First-principles data

At the PBEsol on HSE06 bands + spin-orbit coupling level, ZnSiN2 (R3m, rhombohedral) (at a pressure of 5 GPa) (remark: doubtful) shows a hole mobility at 300 K (along c) of 13.15 cm²/(V s).
According to HSE06@PBE, CaMg2Sb2 (P-3m1) has a computed band gap of 1.32 eV.
At the hybrid DFT (HSE06) level, GaAl5N4P2 (P3m1, trigonal) (remark: doubtful: it includes the strain energy of another functional's geometry) shows an energy of formation of -0.89 eV/atom.
At the hybrid DFT (HSE06) level, Ga3B2P3Sb2 (R3m, rhombohedral) shows a computed band gap of 0.00 eV.
At the SCAN+rVV10 level, MgYPd2 (Fm-3m) shows a density of states within about 0.2 eV of the Fermi level of 0.511 states/eV per atom and a mean Fermi velocity of 7.167 10⁵ m/s.
According to DFT-PBEsol, Cu3Ga (Pm-3m, cubic) has a density of states within about 0.2 eV of the Fermi level of 0.289 states/eV per atom and a mean Fermi velocity of 10.78 10⁵ m/s.
In experiments on Al2O3 (sapphire, R-3c) at ambient pressure, the band gap is 8.86 eV (perpendicular orientation). According to hybrid DFT (HSE06), Al2O3 (P63/mmc, hexagonal) (at a pressure of 8 GPa) has a computed smallest direct gap of 6.505 eV.
At the DFT (r2SCAN) level, FeIr3 (P4/mmm, tetragonal) ((110) biaxial strain, ε = +1.2%) shows a volume of 14.0 Å³/atom.
At the MACE-MPA-0 (machine-learned potential) level, PtCu2Al (I-4m2) shows a volume of 13.3 Å³/atom.
According to DFT (r2SCAN), CsInS2 (I4/mcm, tetragonal) has a hole mass (harmonic mean over directions) of 0.823 m_e.
According to DFT (LDA), CdScAu2Si2 (P-6m2, hexagonal) has a computed band gap of 0.00 eV.
At the Stillinger-Weber (force field) level, Zn6SeTe5 (P-4m2, tetragonal) (remark: without LO-TO splitting) shows a top optical phonon of 304 cm-1.
At the DFT (r2SCAN) level, Ga2S2Te (I41md) (+1.5% biaxial strain in the (110) plane, other dimensions held) shows a computed smallest direct gap of 2.516 eV.
At the HSE12 level, CaMgGa3 (I-4m2, tetragonal) (in the CaZnGa3 lattice) (remark: without LO-TO splitting) shows a top optical phonon of 288 cm-1.
At the hybrid DFT (HSE06) level, La3RuZn2 (P4/mmm, tetragonal) shows an energy of formation of -0.28 eV/atom.
According to DFT-PBEsol, VPbO2 (R-3m, rhombohedral) (uniaxial [1-100] strain of +3%) (remark: doubtful) has an energy relative to the unstrained cell of -2.449 meV/atom.
At the DFT (r2SCAN) level, ZrAu4 (I4/m, tetragonal) shows a volume of 18.0 Å³/atom.
According to hybrid DFT (HSE06), Zr5VC6 (P-3m1) has a density of states within about 0.4 eV of the Fermi level of 0.192 states/eV per atom.
According to DFT-PBEsol, FeCoNi3 (Cm, monoclinic) has a density of states within about 0.4 eV of the Fermi level of 1.154 states/eV per atom, a spin polarisation near the Fermi level of -52.92 % and a largest spin moment on one atom of 2.444 μB.
At the mBEEF level, Ga3PSb2 (P3m1, trigonal) (at a pressure of 1 GPa) (remark: doubtful: the cell isn't fully relaxed) shows a volume of 25.4 Å³/atom.
At the DFT-PBEsol level, Y3Ir2Zn (P4/mmm, tetragonal) (remark: doubtful) shows a density of states within about 0.2 eV of the Fermi level of 0.564 states/eV per atom.
At the PET-OMat-S (machine-learned potential) level, ZrTa3Nb4 (P4/mmm, tetragonal) shows a bulk modulus of 156 GPa.
At the DFT-PBEsol level, NaK2I3 (I4/mmm, tetragonal) shows an energy of formation of -1.54 eV/atom.
According to PET-OMAD-S (machine-learned potential), CdIn2SiP4 (I-42m, tetragonal) has a bulk modulus of 72 GPa.
According to DFT-PBEsol, LaHf2Zn (P4/mmm, tetragonal) has a density of states within about 0.2 eV of the Fermi level of 0.639 states/eV per atom, a mean Fermi velocity of 3.398 10⁵ m/s, a shear modulus (Hill average) of 39.70 GPa, a Young's modulus (Hill average) of 102.1 GPa, an elastic constant C11 of 132.9 GPa and an elastic constant C12 of 34.74 GPa.
At the DFT (r2SCAN) level, In4N2PAs (P3m1) shows a volume of 20.8 Å³/atom.
At the DFT-PBEsol level, In3Al2As5 (R3m) (at 1 GPa) shows a volume of 25.6 Å³/atom.
According to evGW0@r²SCAN, GaVO4 (C2/m) has a computed smallest direct gap of 4.637 eV.
At the MS2 level, NaAlSe2 (I-42d, tetragonal) (remark: doubtful: it includes the strain energy of another functional's geometry) shows an energy of formation of -1.14 eV/atom.
According to hybrid DFT (HSE06), KGeNO (Pmmn, orthorhombic) has a volume of 12.4 Å³/atom.
At the r²SCAN+D3(BJ) level, PoCl (C2/m, monoclinic) ((001) biaxial strain, ε = +2.25%) shows a lowest optical phonon at the zone centre (negative if imaginary) of 31.91 cm⁻¹.
At the hybrid DFT (HSE06) level, HfAg2Zn (Fm-3m) (remark: without LO-TO splitting) shows a top optical phonon of 151 cm-1.